Simulation summary

H at an O vacancy near the interface of amorphous Al₂O₃ with SnO(001), 1.1 Å into the amorphous Al2O3 from interface 1; HISS (remark: one site in one model; shallow levels aren't counted; a nearby site is lower; a lower state of another sort isn't counted); thermodynamically stable charge state for all Fermi levels in the SnO gap: 1 e